Calculated properties

Formula & Symmetry & Case & Method & Remark & Result \\
\hline
gaseous RuH2Cl⁺ & - & quintet, rearranged, cation of: chlorodihydridoruthenium & ωB97X-D3(BJ) & a ground state's spin is unsure & shortest Ru-H distance 2.067 Å; Ru-Cl distance 2.144 Å \\
hexagonal GaN & - & Ge$_{\mathrm{N}}$, net magnetization 0 μB (q = +5), 1 μB (q = +4), metastable geometry for q = +5 & HSE06 & it has rearranged away from the named sites; the same atoms are lower as another defect; one charge is never the lowest (negative U); an unsure charge correction; one charge would lose its carrier to a band; such energies were too low in their lab check & vertical emission energy if radiative (electron capture at charge +5) 2.55 eV; vertical photoionization energy (hole release from charge +5) 0.66 eV \\
Ge(100)-(2×1) with one OH and one H per dimer, all OH on the same side of the dimer row & - & reaction O-H* + AlCl3 → O-AlCl2* + HCl (first ligand exchange), A = 1.28 nm² per surface cell & transition-state theory on HSE06-D3(BJ)//r2SCAN+rVV10 & r2SCAN+rVV10 missed its lab check on barriers; the products lie above the transition state & log10 of the rate constant of crossing the barrier in s⁻¹ (from the adsorbed state, 100 °C) 1.3; log10 of the rate constant of crossing the barrier in s⁻¹ (from the adsorbed state, 200 °C) 3.6; log10 of the rate constant of crossing the barrier in s⁻¹ (from the adsorbed state, 300 °C) 5.2; log10 of the rate constant of crossing the barrier in s⁻¹ (from the adsorbed state, 400 °C) 6.3 \\
amorphous In-Ga-Zn oxide (In:Ga:Zn = 1:3:6) & - & O atom (bonded to 1 Ga and 2 Zn; 3.09 Å from the defect) at interstitial H (charge +1; as a hydroxyl; nearest metals Zn at 2.4 Å, Ga at 2.5 Å, Zn at 2.6 Å, Zn at 2.8 Å and Zn at 2.9 Å) & HSE06 on r2SCAN geometries & such values missed their lab check; a learned potential made the glass & quadrupole coupling C_Q of ¹⁷O 4.02 MHz \\
low-density amorphous InGaZnO$_{4}$ (5.53 g/cm³) & - & In atom (bonded to 6 O; to 5 O without the defect; 2.63 Å from the defect) at interstitial H (charge +1; as a hydroxyl; nearest metals In at 2.6 Å, Zn at 2.7 Å, In at 2.8 Å, Ga at 3.0 Å and In at 3.1 Å) & r2SCAN & such values missed their lab check, which had only other elements; a learned potential made the glass & quadrupole coupling C_Q of ¹¹⁵In -280 MHz; field-gradient asymmetry η 0.78 \\
beta-Ga$_{2}$O$_{3}$ & No. 12 & Mg$_{\mathrm{Ga}}$–H$_{\mathrm{i}}$ pair, charge +1, spin 1/2, on the Ga site with 6 O at a mean 2.00 Å, about C1 symmetry, nucleus: O with 3 Ga at 1.84 to 1.97 Å, 3.04 Å from the atom with the most spin & r2SCAN on HSE06 geometries & in a test radical the isotropic part was over 25% off the all-electron value & isotropic ¹⁷O hyperfine coupling a -6.91 MHz; axial ¹⁷O hyperfine coupling b (A∥ = a + 2b) -7.14 MHz \\
SiMe2Cl2 adsorbed on bare α-Al2O3(0001) & - & adsorbed as the whole molecule, 0.73 per square nanometre & r2SCAN+rVV10 & at best metastable, as a reacted form is lower in r2SCAN+rVV10 & shortest bond from adsorbate Cl to surface Al 2.38 Å; largest change in Si-Cl bond length on adsorption 0.091 Å; largest change in Si-C bond length on adsorption -0.015 Å \\
gaseous tris(dimethylamido)bismuth (Bi(NMe2)3) & - & Bi atom (bonded to 3 N), isolated molecule & PBEsol ΔSCF on r2SCAN+rVV10 geometries & its lab check passed, but lacked some of these elements; its calibration, in a metal, may not carry over & core-level Bi 4f7/2 binding energy (from the vacuum level, calibrated to one measured line) 163.71 eV \\
amorphous Nb2O5 & - & reaction Nb-O + H2O → Nb-OH + H-O of one molecule with one Nb-O bond, at one 2.05 Å bond picked as typical, with the attacked Nb bonded to 7 O, and the leaving O to 2 Nb at an angle of 110° to the bond & r2SCAN on r2SCAN+rVV10 geometries & not checked against measurements; a learned potential made the glass; other bonds change too; the search is unsure in glasses with a metal & energy of the molecule beside the bond before it reacts (relative to the free gas and the empty glass) -0.66 eV \\
methylated amorphous SiO$_{2}$ as a model for SiOCH, with 2.8 Si–CH$_{3}$ nm⁻² and 1.4 OH nm⁻² & - & reaction O-[C6H15Si]* + Ru(EtCp)2 → O-Ru(EtCp)* + [C6H15Si]EtCp (Ru(EtCp)2 = bis(ethylcyclopentadienyl)ruthenium) at a full inhibitor layer of butyl(dimethylamino)dimethylsilane (bound by SiMe2(nBu)(NMe2) + H* → SiC6H15* + C2H7N; 0.7 per nm²), A = 1.45 nm² per cell & HSE06-D3(BJ)//r2SCAN+rVV10 & not checked against measurements; a higher saddle may lie on the way; from a constrained structure, not a true saddle; one patch of a glass that a learned potential made; the slab may have a lower form & transition-state energy (relative to the separated reactants) 3.24 eV; activation barrier (from the adsorbed state) 4.02 eV \\
gaseous MoO(NMe2)2 & - & name: bis(dimethylamido)oxomolybdenum & binary-encounter-Bethe (BEB) theory on Hartree-Fock orbitals with an ωB97M-V threshold & not checked against measurements; Hartree-Fock's electronic state may differ from DFT's & total electron-impact ionization cross section at 8 eV 0.497 Å²; total electron-impact ionization cross section at 10 eV 1.11 Å²; total electron-impact ionization cross section at 12 eV 1.99 Å²; total electron-impact ionization cross section at 15 eV 3.63 Å²; total electron-impact ionization cross section at 20 eV 7.85 Å²; total electron-impact ionization cross section at 30 eV 14.4 Å² \\
hydrogenated amorphous silicon carbide (SiC:H) with 42% H (modelled as Si40C44H60) & - & one NH3 molecule, at one cell's bottleneck, centred 1.63 Å from the nearest atom of the undisturbed glass, closest contact H to H 1.65 Å & r2SCAN+rVV10 & the glass is a bond-switching model; a lower path may be missing & length of the hop over the barrier 3.8 Å; largest net move of an atom of the glass in the hop over the barrier 2.2 Å; barrier of that single hop from its shallower side (at coarser settings) 0.27 eV; barrier of that single hop from its deeper side (at coarser settings) 1.14 eV \\